DFT results

compound  space group  theory  volume [Å³/atom]
Ni3Sn-type LaAl₃  P6₃/mmc  r2SCAN  22.4